PW91 run on B2 MnRh finished: calculated energy gap = 0.00 eV